Calculated properties

At the r2SCAN level, In₃AlP₂As₂ [Cmm2] shows a mean electron mass of 0.09 electron masses.

At the r2SCAN level, the (110) surface plane of Hf₂Pt₂AlSb [I-42d] (4.4 Å film) shows a mean distance to the nearest neighbour of 2.579 Å, a distance between the film's outermost nuclei of 2.781 Å and a shortest distance between two atoms of 2.495 Å.

According to PBEsol, a C atom occupying a N lattice site (site 1 of 2) in CaSiN₂ (calcium silicon nitride) [Pna2₁] (1 in 16) has a computed widest gap near the Fermi level of 2.672 eV and a computed gap between filled and empty levels of 0.328 eV. In experiments on undoped CaSiN2 (orthorhombic, Pbca), the optical gap is 4.16 eV (powder, diffuse reflection spectrum).

According to r2SCAN+SOC, Au₅InGe [P4/mmm] has a density of states within about 0.4 eV of the Fermi level of 0.308 states/eV per atom.

At the SevenNet-0 (machine-learned potential) level, a Ni atom occupying a W lattice site in 2H-tungsten ditelluride (1 in 8) (remark: doubtful: it includes the strain energy of another functional's geometry) shows a substitution energy of 0.19 eV.

At the r2SCAN level, In₅Ga₂Sb₇ [F222] shows a density of states within about 0.4 eV of the Fermi level of 0.395 states/eV per atom.

According to PBEsol, Ga₂AlBAs₄ [R3m] has a bulk modulus of 79 GPa.

At the HSE06 level, MnNiSe₂ [P-3m1] (remark: doubtful) shows a largest spin moment on one atom of 4.400 μB.

According to MACE-MPA-0+D3(BJ) (machine-learned potential), a neutral Ga interstitial in In2Ga2STe5 [Cm] (30-atom cell, from the pure elements) has a defect formation energy of 0.41 eV.

According to LDA+U, a (100)-oriented slab of Pb₂SnS₃ (about 8 Å thick ({110} on the underlying cubic axes), with Cd for the outermost Pb) has an ionization potential of 5.27 eV.

According to BLYP, In₅AsP₃Sb [P1] (remark: doubtful: it includes the strain energy of another functional's geometry) has an energy of mixing from In5As4Sb and In5P4Sb in the I-4 structure of 1.920 meV/atom.

At the PBEsol+DMFT level, the (010) surface plane of Ba₂CoB₂O₆ [C2/m] (7.9 Å film) (remark: not the ground state) shows a computed band gap of 4.09 eV.

At the HSE06 level, Zr₂Ni₂Ag [P4/mbm] shows a density of states within about 0.4 eV of the Fermi level of 0.505 states/eV per atom.

According to r2SCAN, Hf₂VC₃ [P-3m1] has a lattice constant a of 3.174 Å, a lattice constant c of 7.727 Å, a density of 10.93 g/cm³, a mean distance to the nearest neighbour of 2.222 Å and a shortest distance between two atoms of 2.165 Å.

At the HSE06 level, Li₃AgPb₄Te₄F₄ [I-42m] shows a volume of 22.2 Å³ per atom.

According to LDA, Ra₂TeF₂ [I4/mmm] has a computed smallest direct gap of 2.121 eV.

According to DD-r2SCANH, CsPbI3 [Cmcm] has a computed widest gap near the Fermi level of 3.961 eV and a computed gap between filled and empty levels of 3.961 eV.

At the HSEsol level, the (110) surface plane of CaGaI₃ [C2/m] (12.9 Å film) shows a computed band gap of 3.84 eV.

At the PBEsol level, V substituting for Nb in NbMnFeAl [F-43m] (1 in 8) shows a density of states within about 0.4 eV of the Fermi level of 0.907 states/eV per atom, a spin polarisation near the Fermi level of -52.90 %, a net spin moment of the cell of 7.727 μB and a largest spin moment on one atom of 0.861 μB.

According to r2SCAN, Cu substituting for Ca in CaSnO3 [R-3] (1 in 8) has a lattice constant a of 5.476 Å, a lattice constant c of 15.18 Å, a mean distance from the doped site to its 6 nearest neighbours of 2.265 Å and a change in volume per atom of -1.744 %.

At the PBEsol level, a neutral I vacancy in Ag2HgI4 [I-4] (35-atom cell) (remark: doubtful: the moment doesn't fit the electron count, so bands are partly filled on this k-mesh) shows a net spin moment of the cell of 0.667 μB and a largest spin moment on one atom of 0.154 μB.

According to CAM-B3LYP, Ca₂Bi₂O₇ [Imma] has a computed widest gap near the Fermi level of 4.826 eV and a computed gap between filled and empty levels of 4.826 eV.

According to MS1, the (110) surface plane of NaGaO₂ (sodium gallate) [I-42d] (7.3 Å film) has an electron affinity of 2.94 eV.

At the HSE06 level, the (0001) surface plane of Pt₂AuAg₃ [P-3m1] (14.1 Å film) shows a work function of 4.80 eV.